{"compound": "Li4GdOsO6", "space_group": "C2", "method": "DFT-r2SCAN", "oxygen 2p occupation number per atom": 5.0, "O 2p-band center vs. VBM (occupied states) [eV]": -3.24}
{"compound": "tetragonal silver mercuric iodide (Ag2HgI4)", "space_group": "P-42m", "method": "r2SCAN+rVV10", "silver 4d occupation number per atom": 9.9, "Ag 4d-band center vs. VBM (occupied states) [eV]": -2.84, "mercury 5d occupation number per atom": 10, "Hg 5d-band center vs. VBM (occupied states) [eV]": -6.55, "iodine 5p occupation number per atom": 5.4, "I 5p-band center vs. VBM (occupied states) [eV]": -2.14}
{"compound": "tetragonal Hf2La3N6", "space_group": "I4/mmm", "method": "DFT-r2SCAN", "lanthanum 5d occupation number per atom": 1.3, "barycentre of the filled part of the La 5d band referenced to the Fermi energy [eV]": -2.20, "lanthanum 4f occupation number per atom": 0.2, "barycentre of the filled part of the La 4f band referenced to the Fermi energy [eV]": -1.42, "hafnium 5d occupation number per atom": 2.1, "barycentre of the filled part of the Hf 5d band referenced to the Fermi energy [eV]": -2.63}
{"compound": "rhombohedral BeRh3Ce2", "space_group": "R-3m", "method": "DFT-r2SCAN", "cerium 5d occupation number per atom": 2.4, "barycentre of the filled part of the Ce 5d band referenced to the Fermi energy [eV]": -2.89, "cerium 4f occupation number per atom": 1.1, "barycentre of the filled part of the Ce 4f band referenced to the Fermi energy [eV]": -1.04, "rhodium 4d occupation number per atom": 8.2, "barycentre of the filled part of the Rh 4d band referenced to the Fermi energy [eV]": -2.80}
{"compound": "tetragonal V5CdK4O15Cl", "space_group": "P4", "method": "DFT-r2SCAN", "oxygen 2p occupation number per atom": 4.8, "O 2p-band center vs. VBM (occupied states) [eV]": -2.03, "chlorine 3p occupation number per atom": 5.7, "Cl 3p-band center vs. VBM (occupied states) [eV]": -0.82}
{"compound": "hexagonal In3AgCu2La3", "space_group": "P-62m", "method": "DFT-r2SCAN", "lanthanum 5d occupation number per atom": 2.2, "barycentre of the filled part of the La 5d band referenced to the Fermi energy [eV]": -1.96, "lanthanum 4f occupation number per atom": 0.2, "barycentre of the filled part of the La 4f band referenced to the Fermi energy [eV]": -1.38, "copper 3d occupation number per atom": 9.7, "barycentre of the filled part of the Cu 3d band referenced to the Fermi energy [eV]": -3.17}
{"compound": "K2Sn3Cl8", "space_group": "C2/m", "method": "r2SCAN+rVV10", "potassium 3p occupation number per atom": 6.0, "K 3p-band center vs. VBM (occupied states) [eV]": -12.48, "tin 5s occupation number per atom": 1.9, "Sn 5s-band center vs. VBM (occupied states) [eV]": -4.45, "tin 5p occupation number per atom": 1.4, "chlorine 3p occupation number per atom": 5.5}
{"compound": "chalcopyrite CuBSe2", "method": "DFT-r2SCAN", "copper 3d occupation number per atom": 9.8, "Cu 3d-band center vs. VBM (occupied states) [eV]": -2.19, "boron 2p occupation number per atom": 2.3, "selenium 4p occupation number per atom": 4.3, "Se 4p-band center vs. VBM (occupied states) [eV]": -4.54}